DFT-r2SCAN predicts that orthorhombic Yb3AsN (Pnma) has a density of 9.85 g/cc, an E_compound − E_competing phases of 53 meV per atom and a cohesive energy per atom of 4.07 eV atom⁻¹.

DFT-r2SCAN predicts that Fe2NiSi3 (Cmmm) has a density of 6.67 g/cc, an E_compound − E_competing phases of 112 meV per atom, a cohesive energy per atom of 4.91 eV atom⁻¹ and a total DOS at the Fermi energy of 0.29 per eV per atom.

DFT-r2SCAN gives trigonal Pt4Ag3Au5 (P-3m1) a density of 17.44 g/cc, an E_compound − E_competing phases of 22 meV per atom, a cohesive energy per atom of 4.07 eV atom⁻¹ and a total DOS at the Fermi energy of 0.36 per eV per atom.

DFT-r2SCAN gives orthorhombic copper germanium sulfide (Imm2) a density of 4.47 g/cc, an E_compound − E_competing phases of 11 meV per atom and a cohesive energy per atom of 3.83 eV atom⁻¹. Experiment gives Cu2GeS3 (cubic, F-43m) a density of 4.45 g/cm³ (experimental, not X-ray).

r2SCAN+rVV10 predicts that hexagonal TiNb3Se6 (P6322) has a density of 6.51 g/cc, an E_compound − E_competing phases of -20 meV per atom, a cohesive energy per atom of 5.32 eV atom⁻¹ and a total DOS at the Fermi energy of 0.06 per eV per atom.

DFT-r2SCAN predicts that monoclinic Fe6RhPd3 (C2/m) has a density of 9.42 g/cc, an E_compound − E_competing phases of 56 meV per atom, a cohesive energy per atom of 4.66 eV atom⁻¹ and a total DOS at the Fermi energy of 0.47 per eV per atom.

DFT-r2SCAN predicts that trigonal discandium carbide (P-3m1) (treated as non-magnetic) has a density of 3.13 g/cc and a total DOS at the Fermi energy of 0.814 per eV per atom.

DFT-r2SCAN gives cubic LuMg2 (Fd-3m) a density of 5.01 g/cc, an E_compound − E_competing phases of -8 meV per atom, a cohesive energy per atom of 2.63 eV atom⁻¹ and a total DOS at the Fermi energy of 0.81 per eV per atom.

DFT-r2SCAN gives hexagonal CsLuAu2Sb2 (P63/mmc) a density of 8.70 g/cc, an E_compound − E_competing phases of -29 meV per atom, a cohesive energy per atom of 3.57 eV atom⁻¹ and a total DOS at the Fermi energy of 0.21 per eV per atom.

DFT-r2SCAN predicts that tetragonal KTaN2 (I-42d) has a density of 5.61 g/cc, an E_compound − E_competing phases of 7 meV per atom and a cohesive energy per atom of 5.71 eV atom⁻¹.

DFT-PBEsol gives rhombohedral Ca3La2Co6 (R-3m) a density of 5.08 g/cc, an E_compound − E_competing phases of 47 meV per atom and a total DOS at the Fermi energy of 1.04 per eV per atom.

DFT-r2SCAN gives tetragonal Li3Fe3Ga2Se8 (P-4) a density of 4.32 g/cc, an E_compound − E_competing phases of 53 meV per atom, a cohesive energy per atom of 3.57 eV atom⁻¹ and a total DOS at the Fermi energy of 0.34 per eV per atom.

DFT-r2SCAN predicts that tetragonal Cs3SiF7 (P4/mbm) has a density of 4.42 g/cc, an E_compound − E_competing phases of -6 meV per atom and a cohesive energy per atom of 4.50 eV atom⁻¹.

DFT-r2SCAN gives orthorhombic zinc tantalate (Pbcn) a density of 8.49 g/cc, an E_compound − E_competing phases of -17 meV per atom and a cohesive energy per atom of 6.62 eV atom⁻¹.

DFT-r2SCAN gives monoclinic Li6GaAl(O2)8 (C2/m) a density of 3.14 g/cc, an E_compound − E_competing phases of 188 meV per atom and a total DOS at the Fermi energy of 0.29 per eV per atom.

DFT-r2SCAN gives triclinic Li2Al2W3TeO16 (P1) a density of 6.79 g/cc, an E_compound − E_competing phases of 40 meV per atom and a cohesive energy per atom of 5.75 eV atom⁻¹.

DFT-r2SCAN gives rhombohedral Y2Po3 (R-3m) a density of 6.99 g/cc, an E_compound − E_competing phases of 63 meV per atom and a cohesive energy per atom of 4.26 eV atom⁻¹.

DFT-r2SCAN predicts that ScTaB4 (P6/mmm) (no spin) has a density of 7.89 g/cc, a cohesive energy per atom of 7.06 eV atom⁻¹ and a total DOS at the Fermi energy of 0.134 per eV per atom.

DFT-r2SCAN gives monoclinic BeGe2Si28N40 (Pm) a density of 3.39 g/cc and a cohesive energy per atom of 5.88 eV atom⁻¹.

DFT-r2SCAN predicts that trigonal SmZr2N3 (P-3m1) has a density of 7.88 g/cc, an E_compound − E_competing phases of 12 meV per atom and a total DOS at the Fermi energy of 0.27 per eV per atom.

HSEsol gives Lu2SnO (Cmcm) a density of 9.54 g/cc and an E_compound − E_competing phases of 33 meV per atom.

r2SCAN+rVV10 predicts that orthorhombic Al2SbAs (Pmn21) has a density of 4.04 g/cc and a cohesive energy per atom of 3.74 eV atom⁻¹.

DFT-r2SCAN gives orthorhombic Nb2MnFeSi2 (Pmc21) a density of 6.95 g/cc, an E_compound − E_competing phases of -7 meV per atom, a cohesive energy per atom of 5.61 eV atom⁻¹ and a total DOS at the Fermi energy of 0.41 per eV per atom.

DFT-r2SCAN gives monoclinic BiSc3Ti5O16 (C2/m) (treated as non-magnetic) a density of 4.36 g/cc and a cohesive energy per atom of 6.58 eV atom⁻¹.

DFT-r2SCAN predicts that orthorhombic LiCrHfS4 (Imma) has a density of 4.43 g/cc, an E_compound − E_competing phases of 3 meV per atom and a cohesive energy per atom of 4.83 eV atom⁻¹.

DFT-r2SCAN predicts that orthorhombic Cs2BeTiS4 (Fddd) has a density of 3.10 g/cc and a cohesive energy per atom of 4.24 eV atom⁻¹.

r2SCAN+U predicts that triclinic LiSr6La2V3O16 (P-1) has a density of 5.46 g/cc and an E_compound − E_competing phases of 24 meV per atom.

DFT-r2SCAN gives orthorhombic Na2Mg5B4N8 (C222) a density of 1.88 g/cc, an E_compound − E_competing phases of 38 meV per atom and a cohesive energy per atom of 4.87 eV atom⁻¹.

DFT-r2SCAN predicts that tetragonal SrCaLa2Sb2Te2 (I4/mmm) has a density of 5.32 g/cc, an E_compound − E_competing phases of 42 meV per atom and a cohesive energy per atom of 4.39 eV atom⁻¹.

r2SCAN+rVV10 gives CsNi5Ge3 (P4/mmm) a density of 7.10 g/cc, an E_compound − E_competing phases of 92 meV per atom, a cohesive energy per atom of 4.36 eV atom⁻¹ and a total DOS at the Fermi energy of 0.43 per eV per atom.

DFT-r2SCAN predicts that orthorhombic Cu2HgO4 (Pbcm) has a density of 8.09 g/cc, an E_compound − E_competing phases of 28 meV per atom and a cohesive energy per atom of 3.34 eV atom⁻¹.

DFT-r2SCAN gives cubic Ti6Ta2Co17Al6Si (Fm-3m) a density of 7.77 g/cc, an E_compound − E_competing phases of 17 meV per atom, a cohesive energy per atom of 5.23 eV atom⁻¹ and a total DOS at the Fermi energy of 0.31 per eV per atom.